Calculated properties

Ag2 Ga4 Sr3 in C2/m by r2SCAN → number of electrons in occupied 4d states per Ag atom 9.8, Ag 4d-band center vs. EF (occupied states) -5.02 eV, number of electrons in occupied 4s states per Ga atom 1.4, Ga 4s-band center vs. EF (occupied states) -6.12 eV, number of electrons in occupied 4p states per Ga atom 2.7, Ga 4p-band center vs. EF (occupied states) -1.87 eV
Ir2 Mg1 Sc3 in P4/mmm by r2SCAN → Im ε_inter at ħω = 3 eV 11, Im ε_inter at ħω = 5 eV 14